Simulation summary

Formula; Space group; Method; Result
OsSbS; P2_1/c; r2SCAN shifted to the HSE06 gap; "theoretical onset above band gap 0.20 eV; onset of direct absorption at 10 per μm 2.26 eV; direct absorption at 589 nm 0.85 per μm; efficiency of an ideal solar cell 0.5 μm thick by direct absorption 18.6 %"
Sc5Te4; I4/m; r2SCAN+rVV10; states at Fermi level with spin-orbit coupling 0.69 per eV per atom
S2O6I2F2; P2_12_12_1; r2SCAN+rVV10; "electron density of states mass 7.5 m_e; effective density of conduction states at 300 K 5.1e+20 per cm³; distance to the next conduction band 0.00 eV; hole mass 12 m_e; hole density of states mass 12 m_e; effective density of valence states at 300 K 1.1e+21 per cm³"
La2Pd; Pnma; r²SCAN; "interband ε2 (3 eV) 8.8; interband ε2 (5 eV) 7.2"
TiH2Br3; P63/mmc; r2SCAN+U+rVV10; "hole mass (in the ab plane) 8.6 m_e; hole mass (along c) 1.1 m_e"
Pd5AgGa; P4/mmm; r²SCAN; volume 15.9 Å³ per atom
Mg30FeSnO32; P4/mmm; r2SCAN+U shifted to the HSE06 gap; "refractive index at long wavelengths 1.80; electronic permittivity 3.24; refractive index at 589 nm 1.85; birefringence at long wavelengths 0.035; birefringence at 589 nm 0.058; Abbe number 18"
MoPt12Al3; P4/mmm; r²SCAN; energy of formation -0.61 eV per atom